At the GGA-PBEsol level, mercury substituting for indium (Hg_In) in InSnBi (space group F-43m, cubic) (1 of 8 replaced) shows an electronic DOS in a window of about ±0.4 eV centered on the Fermi energy of 0.449 states/eV per atom. According to GGA-PBEsol, Fe7Pt6 (space group R-3m, rhombohedral) has an electronic DOS in a window of about ±0.4 eV centered on the Fermi energy of 0.956 states/eV per atom, a spin polarization ratio near the Fermi energy of 2.08 %, a VRH shear modulus G of 70.51 GPa, an E_VRH of 189.9 GPa, an elastic modulus C11 of 301.7 GPa and an elastic modulus C12 of 143.9 GPa. At the GGA-PBEsol level, a neutral nickel self-interstitial (Ni_i) in H6Cu3NiO6Cl2 (space group R-3m, rhombohedral) (36 atoms per supercell) shows an electronic DOS in a window of about ±0.4 eV centered on the Fermi energy of 0.228 states/eV per atom, a spin polarization ratio near the Fermi energy of -19.32 % and a largest on-site spin moment of 1.572 μ_B. At the HSE level, thallium substituting for aluminum (Tl_Al) (next to 10 Al and 2 Si) in Al8Si (space group I4/mmm, tetragonal) (1 of 64 replaced) shows an electronic DOS in a window of about ±0.4 eV centered on the Fermi energy of 0.361 states/eV per atom.